S in C2/c (biaxially strained by -0.75% in the (100) plane) was studied in rev-vdW-DF2, where its reciprocal of the direction-averaged inverse hole effective mass equals 1.990 m0, its E$_{strain}$ equals 0.190 meV per atom and its mean in-plane stress (negative in compression) equals -0.109 GPa. FeN3O3Br in P63mc was studied in r2SCAN+rVV10 (remark: doubtful), where its reciprocal of the direction-averaged inverse hole effective mass equals 3.765 m0. Within DFT-PBEsol, Pb$_5$SrTe$_6$ in C2/m (in the SrCa$_5$Te$_6$ lattice) is found to have a reciprocal of the direction-averaged inverse hole effective mass of 0.162 m0. Within TASK, ZnTiO3 in I4/mcm (remark: doubtful) is found to have a reciprocal of the direction-averaged inverse hole effective mass of 0.705 m0. Cd$_2$UO$_5$ in C2/c (biaxially strained by +3% in the (001) plane) was studied in DFT (r2SCAN) (remark: doubtful: two programs disagree under PBEsol), where its reciprocal of the direction-averaged inverse hole effective mass equals 2.088 m0. Within rVV10, C$_7$H$_8$N$_4$Te in P2$_1$ (remark: doubtful: the cell isn't fully relaxed) is found to have a reciprocal of the direction-averaged inverse hole effective mass of 4.295 m0. As measured, unstrained ZnO (wurtzite, P63mc) has a hole mass of 0.59 m_e (single value). Within hybrid DFT (HSE06), B1 ZnO (-0.5% uniaxial deformation along [111]) (remark: doubtful) is found to have a reciprocal of the direction-averaged inverse hole effective mass of 0.739 m0. K2H2Te in C2/c was studied in DFT (r2SCAN) (remark: doubtful), where its reciprocal of the direction-averaged inverse hole effective mass equals 4.312 m0. Within optB86b-vdW, Ti$_2$ZrBaO$_7$ in C2 (remark: doubtful) is found to have a reciprocal of the direction-averaged inverse hole effective mass of 3.288 m0. Within DFT (r2SCAN), Mg$_3$BN$_3$ in P4/mmm (remark: doubtful) is found to have a reciprocal of the direction-averaged inverse hole effective mass of 1.037 m0. ZrGeO$_4$ in I4$_1$/amd was studied in PBEsol+U, where its reciprocal of the direction-averaged inverse hole effective mass equals 2.196 m0. C$_3$H$_9$ClSi in P2$_1$/m (under an applied pressure of 2 GPa) was studied in rVV10, where its reciprocal of the direction-averaged inverse hole effective mass equals 1.540 m0. CsIBr6 in C2/m was studied in DFT (r2SCAN), where its reciprocal of the direction-averaged inverse hole effective mass equals 0.597 m0 and its ΔE relative to P-1 equals 46.82 meV per atom. NiCdO$_2$ in Pmmm was studied in hybrid DFT (HSE06) (remark: doubtful), where its reciprocal of the direction-averaged inverse hole effective mass equals 0.651 m0. Within N12, C$_6$Br$_6$ in P2$_1$/c (biaxially strained by +0.75% in the (100) plane) is found to have a reciprocal of the direction-averaged inverse hole effective mass of 2.538 m0. SrO2 in Pnma (+0.5% biaxial strain in the (010) plane) was studied in DFT-PBEsol (remark: doubtful), where its reciprocal of the direction-averaged inverse hole effective mass equals 1.548 m0.